Task: estimate the r²SCAN result for the recoil ejection of F from the surface of hydroxylated monoclinic HfO2(-111), with 2.3 terminal OH and 2.3 bridging OH per nm², then modified (added HF: 0.8 per nm²) (kick along the outward normal to the F atom, which has 1 F-Hf bond to the surface and lies 0.16 Å below the highest atom, 1.31 nm² cell at 0 K) (remark: not checked against measurements).
Answer: energy cost of removing a neutral fluorine atom with all atomic positions fixed 7.21 eV